| Crystal | Case | Method | Remark | Lowest segregation energy relative to the same kind of site in bulk MoSi₂ (negative if bound) [eV] |
|---|---|---|---|---|
| Ti occupying Si sites at a symmetric tilt boundary in C11b MoSi₂ (boundary plane (112), tilt axis [11̄0]) | 1.22 solutes per nm² of boundary | DFT-PBEsol | not checked against measurements | -1.41 |